crystal; symmetry; case; theory; computed band-gap energy [eV]
Mn₃Al₂B₂; Cmmm; nonmagnetic calculation; TASK; 0.00
Sc2H2FBr3; P3m1; +6.75% shear strain between [11-20] and [0001]; LDA; 2.78
AgLa₂O₃H; Immm; -; PBEsol; 0.00
In₄AlN₄As; R3m; uniaxial strain ∥ [0001]: -1.2%; PBEsol; 0.00